DFT results

Föppl-structure LiO, relaxed from P63/mmc | DFT-PBEsol | C33 181.4 GPa | C44 39.04 GPa | polycrystalline Poisson's ratio ν (Hill average) 0.222 | longitudinal wave velocity of the polycrystalline aggregate 7.944 km s⁻¹ | shear sound speed (polycrystalline) 4.750 km s⁻¹ | Debye temperature derived from elastic moduli 782.8 K
Pt2AgIn4 (R-3m) | DFT-PBEsol | C33 155.3 GPa | C44 32.17 GPa | polycrystalline Poisson's ratio ν (Hill average) 0.386 | longitudinal wave velocity of the polycrystalline aggregate 3.385 km s⁻¹ | shear sound speed (polycrystalline) 1.457 km s⁻¹ | Debye temperature derived from elastic moduli 176.2 K
Hf6N6TeS2 (P-31m, no. 162) | DFT-HSE06 | C33 277.1 GPa | C44 94.79 GPa | polycrystalline Poisson's ratio ν (Hill average) 0.281 | longitudinal wave velocity of the polycrystalline aggregate 5.321 km s⁻¹ | shear sound speed (polycrystalline) 2.937 km s⁻¹ | Debye temperature derived from elastic moduli 395.2 K
La2SnCl2 (R-3m) | optPBE-vdW | C33 21.49 GPa | C44 8.36 GPa | polycrystalline Poisson's ratio ν (Hill average) 0.273